Calculated properties

With r²SCAN, we obtain for ordered Sc1.5Al0.5N (P6_3/mmc, no. 194) an ω_max of 580 cm⁻¹, a mean phonon frequency of 323 cm⁻¹, a Debye temperature ΘD based on the mean phonon frequency ⟨ω⟩ of 619 K, a largest phonon DOS gap of 23 cm⁻¹, a zero-point energy of 60.1 meV atom⁻¹ and a heat capacity per unit mass at constant volume and 298 K of 0.635 J/(g K). Calculations on LaMnS3 (Pnma, no. 62) with r²SCAN (remark: has imaginary modes; may be too low, without LO-TO splitting) yield an ω_max of 371 cm⁻¹. Calculations on ScSiTe3 (P-31m, no. 162) with r²SCAN+rVV10 yield an ω_max of 518 cm⁻¹, a mean phonon frequency of 165 cm⁻¹, a Debye temperature ΘD based on the mean phonon frequency ⟨ω⟩ of 316 K, a largest phonon DOS gap of 142 cm⁻¹, a zero-point energy of 30.7 meV atom⁻¹ and a heat capacity per unit mass at constant volume and 298 K of 0.254 J/(g K). With r²SCAN, we obtain for cuprous oxide (Cu2O) (P2_1/m, no. 11) (remark: has imaginary modes; may be too low, without LO-TO splitting) an ω_max of 640 cm⁻¹. Calculations on SrCa3Ge2 (Pmc21) with r²SCAN yield an ω_max of 228 cm⁻¹, a highest LO phonon frequency at Γ of 225 cm⁻¹, a mean phonon frequency of 135 cm⁻¹, a Debye temperature ΘD based on the mean phonon frequency ⟨ω⟩ of 258 K, a largest phonon DOS gap of 0 cm⁻¹ and a zero-point energy of 25.0 meV atom⁻¹. With r²SCAN, we obtain for PdGeF6 (R-3, no. 148) an ω_max of 673 cm⁻¹, a highest LO phonon frequency at Γ of 671 cm⁻¹, a mean phonon frequency of 310 cm⁻¹, a Debye temperature ΘD based on the mean phonon frequency ⟨ω⟩ of 594 K, a largest phonon DOS gap of 73 cm⁻¹ and a zero-point energy of 57.6 meV atom⁻¹. With r²SCAN, we obtain for CaBi2RuO8 (P2/m) (remark: may be too low, without LO-TO splitting) an ω_max of 651 cm⁻¹. With r²SCAN, we obtain for ZnTi(BO3)2 (P2_1/c, no. 14) an ω_max of 1408 cm⁻¹, a highest LO phonon frequency at Γ of 1408 cm⁻¹, a mean phonon frequency of 529 cm⁻¹, a Debye temperature ΘD based on the mean phonon frequency ⟨ω⟩ of 1015 K, a largest phonon DOS gap of 207 cm⁻¹ and a zero-point energy of 98.4 meV atom⁻¹. Calculations on Sc4Ir7Si6 (Im-3m, no. 229) with r²SCAN yield an ω_max of 405 cm⁻¹, a mean phonon frequency of 219 cm⁻¹, a Debye temperature ΘD based on the mean phonon frequency ⟨ω⟩ of 421 K, a largest phonon DOS gap of 61 cm⁻¹, a zero-point energy of 40.8 meV atom⁻¹ and a heat capacity per unit mass at constant volume and 298 K of 0.224 J/(g K). Calculations on Ca2CrN3 (P-1, no. 2) with r²SCAN yield an ω_max of 939 cm⁻¹, a highest LO phonon frequency at Γ of 938 cm⁻¹, a mean phonon frequency of 375 cm⁻¹, a Debye temperature ΘD based on the mean phonon frequency ⟨ω⟩ of 719 K, a largest phonon DOS gap of 113 cm⁻¹ and a zero-point energy of 69.8 meV atom⁻¹. With r²SCAN+U, we obtain for Ca5Cr3O12Cl (P6_3, no. 173) an ω_max of 944 cm⁻¹, a mean phonon frequency of 347 cm⁻¹, a Debye temperature ΘD based on the mean phonon frequency ⟨ω⟩ of 666 K, a largest phonon DOS gap of 243 cm⁻¹, a zero-point energy of 64.5 meV atom⁻¹ and a heat capacity per unit mass at constant volume and 298 K of 0.696 J/(g K). With r²SCAN, we obtain for Zn2OSe (I-42d) an ω_max of 497 cm⁻¹, a highest LO phonon frequency at Γ of 497 cm⁻¹, a mean phonon frequency of 226 cm⁻¹, a Debye temperature ΘD based on the mean phonon frequency ⟨ω⟩ of 433 K, a largest phonon DOS gap of 149 cm⁻¹ and a zero-point energy of 42.0 meV atom⁻¹. When ZnO (wurtzite, P63mc) is measured, the zone-centre LO phonon is 591 cm⁻¹ (E1, Raman) and the Debye temperature is 416 K (extrapolated to 0 K). Calculations on zinc oxide (ZnO) (P6_3mc, no. 186) with r²SCAN yield an ω_max of 563 cm⁻¹, a highest LO phonon frequency at Γ of 563 cm⁻¹, a mean phonon frequency of 319 cm⁻¹, a Debye temperature ΘD based on the mean phonon frequency ⟨ω⟩ of 611 K, a largest phonon DOS gap of 117 cm⁻¹ and a zero-point energy of 59.2 meV atom⁻¹. With r²SCAN, we obtain for Ba6Mg23 (Fm-3m) an ω_max of 250 cm⁻¹, a mean phonon frequency of 145 cm⁻¹, a Debye temperature ΘD based on the mean phonon frequency ⟨ω⟩ of 278 K, a largest phonon DOS gap of 18 cm⁻¹, a zero-point energy of 27.0 meV atom⁻¹ and a heat capacity per unit mass at constant volume and 298 K of 0.500 J/(g K). With r²SCAN+U, we obtain for Mg7NiO8 (P4/mmm, no. 123) an ω_max of 690 cm⁻¹, a highest LO phonon frequency at Γ of 688 cm⁻¹, a mean phonon frequency of 392 cm⁻¹, a Debye temperature ΘD based on the mean phonon frequency ⟨ω⟩ of 752 K, a largest phonon DOS gap of 0 cm⁻¹ and a zero-point energy of 72.9 meV atom⁻¹. Calculations on BiB4O6(OH)3 (P-1, no. 2) with r²SCAN+rVV10 yield an ω_max of 3493 cm⁻¹, a highest LO phonon frequency at Γ of 3493 cm⁻¹, a mean phonon frequency of 798 cm⁻¹, a Debye temperature ΘD based on the mean phonon frequency ⟨ω⟩ of 1531 K, a largest phonon DOS gap of 1594 cm⁻¹ and a zero-point energy of 148.5 meV atom⁻¹. Calculations on copper(III) oxide (Cu2O3) (Fdd2, no. 43) with r²SCAN yield an ω_max of 657 cm⁻¹, a highest LO phonon frequency at Γ of 657 cm⁻¹, a mean phonon frequency of 391 cm⁻¹, a Debye temperature ΘD based on the mean phonon frequency ⟨ω⟩ of 750 K, a largest phonon DOS gap of 57 cm⁻¹ and a zero-point energy of 72.7 meV atom⁻¹. Calculations on Y2MoO5 (Pnma, no. 62) with r²SCAN+U yield an ω_max of 679 cm⁻¹, a highest LO phonon frequency at Γ of 679 cm⁻¹, a mean phonon frequency of 351 cm⁻¹, a Debye temperature ΘD based on the mean phonon frequency ⟨ω⟩ of 674 K, a largest phonon DOS gap of 0 cm⁻¹ and a zero-point energy of 65.3 meV atom⁻¹. With r²SCAN+rVV10, we obtain for Ba3Sr3As4P2 (P-62m, no. 189) an ω_max of 364 cm⁻¹, a mean phonon frequency of 129 cm⁻¹, a Debye temperature ΘD based on the mean phonon frequency ⟨ω⟩ of 247 K, a largest phonon DOS gap of 117 cm⁻¹, a zero-point energy of 24.0 meV atom⁻¹ and a heat capacity per unit mass at constant volume and 298 K of 0.278 J/(g K). Calculations on MnSnO4 (I-4m2, no. 119) with r²SCAN+U (remark: may be too low, without LO-TO splitting) yield an ω_max of 810 cm⁻¹. Calculations on Ca3SbP (Pmmn, no. 59) with r²SCAN+rVV10 yield an ω_max of 317 cm⁻¹, a highest LO phonon frequency at Γ of 317 cm⁻¹, a mean phonon frequency of 162 cm⁻¹, a Debye temperature ΘD based on the mean phonon frequency ⟨ω⟩ of 310 K, a largest phonon DOS gap of 0 cm⁻¹ and a zero-point energy of 30.1 meV atom⁻¹. Calculations on CdS2O7 (P21/c) with r²SCAN yield an ω_max of 1341 cm⁻¹, a highest LO phonon frequency at Γ of 1341 cm⁻¹, a mean phonon frequency of 505 cm⁻¹, a Debye temperature ΘD based on the mean phonon frequency ⟨ω⟩ of 970 K, a largest phonon DOS gap of 217 cm⁻¹ and a zero-point energy of 94.0 meV atom⁻¹. Calculations on RbFeCl3 (C2/c, no. 15) with r²SCAN+U yield an ω_max of 290 cm⁻¹, a highest LO phonon frequency at Γ of 290 cm⁻¹, a mean phonon frequency of 133 cm⁻¹, a Debye temperature ΘD based on the mean phonon frequency ⟨ω⟩ of 254 K, a largest phonon DOS gap of 0 cm⁻¹ and a zero-point energy of 24.7 meV atom⁻¹. With r²SCAN+rVV10, we obtain for Bi6SnSe10 (R-3m, no. 166) an ω_max of 182 cm⁻¹, a mean phonon frequency of 101 cm⁻¹, a Debye temperature ΘD based on the mean phonon frequency ⟨ω⟩ of 195 K, a largest phonon DOS gap of 0 cm⁻¹, a zero-point energy of 18.9 meV atom⁻¹ and a heat capacity per unit mass at constant volume and 298 K of 0.192 J/(g K).